| Crystal | Symmetry | Case | Method | Result |
|---|---|---|---|---|
| Fe1 Ni2 Pt2(11-20) slab | R3m | 6.6 Å slab | r2SCAN | mean nearest-neighbor separation 2.480 angstrom; geometric slab thickness excluding atomic radii 5.316 angstrom; minimum distance between any two atoms 2.329 angstrom |
| Co1 Fe1 Zn1(100) slab | I4mm | 11.4 Å slab | r2SCAN | mean nearest-neighbor separation 2.403 angstrom; geometric slab thickness excluding atomic radii 10.40 angstrom; minimum distance between any two atoms 2.297 angstrom |
| Au3 Cu1 In1 | - | (100)-oriented film, about 8 Å thick, orientation given in the ordered crystal's axes, with silver in place of the outermost indium | PBEsol | mean nearest-neighbor separation 2.621 angstrom; thickness between the outermost atoms 6.317 angstrom; distance from a substituted site to the nearest host atom in the film 2.647 angstrom |
| U2Pd2Sn | P4/mbm | (100) surface, 7.4 Å film | PBEsol | mean nearest-neighbor separation 2.804 angstrom; geometric slab thickness excluding atomic radii 5.734 angstrom; minimum distance between any two atoms 2.771 angstrom |
| Pb8 Te1 | - | (001)-oriented film, ca. 10 Å thick, outermost lead exchanged for tin | PBEsol | mean nearest-neighbor separation 3.187 angstrom; thickness between the outermost atoms 7.497 angstrom; distance from a substituted site to the nearest host atom in the film 3.175 angstrom |
| CrGaSe3 | P21/m | sheet, 1 layer | r²SCAN+rVV10 | mean nearest-neighbor separation 2.418 angstrom; thickness between the outermost atoms 7.208 angstrom; lattice parameter a 3.726 angstrom; lattice constant b 6.283 angstrom |
| As1 Ca1 F1 Rh1(101) slab | P4/nmm | 10.8 Å slab | r2SCAN | mean nearest-neighbor separation 2.356 angstrom; geometric slab thickness excluding atomic radii 10.35 angstrom; minimum distance between any two atoms 2.312 angstrom |
| K2Pd3Te4 | Fmmm | (001) surface, 13.5 Å film | r2SCAN | mean nearest-neighbor separation 2.879 angstrom; geometric slab thickness excluding atomic radii 10.61 angstrom; minimum distance between any two atoms 2.630 angstrom |
| Ni1 Si1 Ta1(10-10) slab | P-62m | 15.9 Å slab | r2SCAN | mean nearest-neighbor separation 2.405 angstrom; geometric slab thickness excluding atomic radii 14.74 angstrom; minimum distance between any two atoms 2.307 angstrom |
| SrScP | - | (100) film, about 10 Å thick (on the ordered crystal's own axes), with Sn for the outermost Sc | PBEsol | mean nearest-neighbor separation 2.800 angstrom; thickness between the outermost atoms 9.229 angstrom; distance from a substituted site to the nearest host atom in the film 2.723 angstrom |
| CaBe2Ge2-type CeNi2As2(100) slab | - | 4.2 Å slab | r2SCAN | mean nearest-neighbor separation 2.412 angstrom; geometric slab thickness excluding atomic radii 2.808 angstrom; minimum distance between any two atoms 2.352 angstrom |
| Nb5 V1(100) slab | C2/m | 9.7 Å slab | r2SCAN | mean nearest-neighbor separation 2.708 angstrom; geometric slab thickness excluding atomic radii 7.787 angstrom; minimum distance between any two atoms 2.636 angstrom |
| Ag2 La1 Li1 P2(10-10) slab | P-3m1 | 3.7 Å slab | PBEsol | mean nearest-neighbor separation 2.550 angstrom; geometric slab thickness excluding atomic radii 2.695 angstrom; minimum distance between any two atoms 2.446 angstrom |
| Nb2PdSi2 | P4/mbm | (100) surface, 12.8 Å film | r2SCAN | mean nearest-neighbor separation 2.472 angstrom; geometric slab thickness excluding atomic radii 11.47 angstrom; minimum distance between any two atoms 2.337 angstrom |
| Fe1 Ir2(11-20) slab | P-3m1 | 6.7 Å slab | r2SCAN | mean nearest-neighbor separation 2.540 angstrom; geometric slab thickness excluding atomic radii 5.251 angstrom; minimum distance between any two atoms 2.506 angstrom |
| Ca1 P1 Pt1(11-20) slab | P-6m2 | 16.1 Å slab | r2SCAN | mean nearest-neighbor separation 2.550 angstrom; geometric slab thickness excluding atomic radii 14.34 angstrom; minimum distance between any two atoms 2.255 angstrom |